- Pd6InSb (space group P4/mmm): r2SCAN CIE 1976 lightness 85, redness (a*) 0.00, CIELAB yellow-blue coordinate b* 3, C* 3
- ZrRhIr (space group P63/mmc): r2SCAN CIE 1976 lightness 78, redness (a*) -1, CIELAB yellow-blue coordinate b* -3, C* 4
- La₂MoC₂ (space group Pnma, orthorhombic): r2SCAN CIE 1976 lightness 70, redness (a*) 5, CIELAB yellow-blue coordinate b* 2, C* 5
- Li₁₅Si₄ (space group I-43d, cubic): r2SCAN CIE 1976 lightness 71, redness (a*) -4, CIELAB yellow-blue coordinate b* 4, C* 6